Simulation summary

W2Si3 [I4/mmm, No. 139]
functional: WC
remark: doubtful: it includes the strain energy of another functional's geometry
energy of formation: -0.18 eV per atom

TiWMoAl [F-43m]
functional: PBEsol
energy of formation: -0.12 eV per atom

In3BP4 [P-43m, No. 215]
functional: PBE
energy of formation: -0.07 eV per atom

TiNb2Ru3 [P4/mmm, No. 123]
functional: LDA
remark: doubtful: it includes the strain energy of another functional's geometry
energy of formation: -0.35 eV per atom

NbAl2Ir [P4/mmm, No. 123]
functional: LDA
energy of formation: -0.51 eV per atom

SbGaP2 [R3m, No. 160]
functional: PBEsol
energy of formation: 0.06 eV per atom

Pt2CuAl [I-4m2, No. 119]
functional: SevenNet-l3i5 (machine-learned potential)
energy of formation: -0.60 eV per atom

Ti2AlB6 [R-3m, No. 166]
functional: PBEsol
energy of formation: -0.75 eV per atom

In2BAsSb2 [I-4m2, No. 119]
functional: LDA
energy of formation: 0.21 eV per atom

LiISe3 [P63, No. 173]
functional: PBEsol+D3
energy of formation: -0.26 eV per atom

MgTiS3 [R-3, No. 148]
functional: TPSS
remark: doubtful: it includes the strain energy of another functional's geometry
energy of formation: -1.36 eV per atom

IrCuAl [P3m1, No. 156]
functional: AM05
energy of formation: -0.20 eV per atom

MgCdSe2 [R-3m]
functional: PET-OMAD-S (machine-learned potential)
energy of formation: -0.85 eV per atom

W5Ti3 [R32]
functional: r²SCAN
energy of formation: 0.08 eV per atom

AgZn2 [I4/mcm, No. 140]
functional: r²SCAN
energy of formation: 0.16 eV per atom

NbSiC2 [P3m1, No. 156]
functional: r²SCAN
energy of formation: -0.06 eV per atom

TiMo2Pt [P42/mmc, No. 131]
functional: PBEsol
energy of formation: -0.34 eV per atom

Ca3TlCd2 [P-3m1]
functional: PBEsol
energy of formation: -0.42 eV per atom

Ge2Si [Fm-3m, No. 225]
functional: PBEsol
energy of formation: 0.34 eV per atom

ordered Ga0.5Al0.5As [R-3m, No. 166]
functional: r²SCAN
energy of formation: -0.14 eV per atom

K3OI [Pm-3m, No. 221]
functional: MACE-MPA-0 (machine-learned potential)
energy of formation: -1.35 eV per atom

WMoIrAg [Pmm2]
functional: PBEsol
energy of formation: 0.17 eV per atom

CdS [P63/mmc, No. 194]
functional: LDA
remark: doubtful: it includes the strain energy of another functional's geometry
energy of formation: -0.57 eV per atom
experiment: CdS (α (hexagonal), P63mc): formation enthalpy -162 kJ/mol (298 K)

ordered Ti0.25Zr0.75N [I4/mmm, No. 139]
functional: r²SCAN
energy of formation: -1.90 eV per atom

Ta2NbN3 [P-62m, No. 189]
functional: r²SCAN
energy of formation: -1.36 eV per atom

Cr3Si-type V3Pt
functional: r²SCAN
energy of formation: -0.49 eV per atom

ordered Mg0.5Zn0.5O [R3m, No. 160]
functional: MACE-MPA-0 (machine-learned potential)
energy of formation: -2.16 eV per atom

B2 YAu [Pm-3m, No. 221]
functional: PBEsol
energy of formation: -0.87 eV per atom

ordered InSb0.75As0.25 [P-43m, No. 215]
functional: PBE+D3(BJ)
energy of formation: -0.07 eV per atom

C15 LaRh2
functional: PBEsol
energy of formation: -0.67 eV per atom

MgBe7 [P-6m2, No. 187]
functional: PBEsol
energy of formation: 0.26 eV per atom

nickeline (NiAs)
functional: LDA
energy of formation: -0.30 eV per atom
experiment: formation enthalpy -72 kJ/mol (hexagonal, 298 K)